Calculated properties

With r2SCAN, we obtain for BiRuO3 in R3c (biaxial ε_∥ = +3%, (0001) plane) a computed band-gap energy of 0.00 eV.

Calculations on ordered Cd0.25Mg0.75F2 in C2/m with PBEsol yield an average volume per atom of 11.9 Å³ per atom.

With PBEsol, we obtain for ordered Ca0.5Sr0.5TiO3 in P4/mmm an average volume per atom of 11.6 Å³ per atom.

Calculations on Cu5In4Sn in Cm with LDA (remark: doubtful: it includes the strain energy of another functional's geometry) yield a formation energy from the elements of 0.08 eV/atom.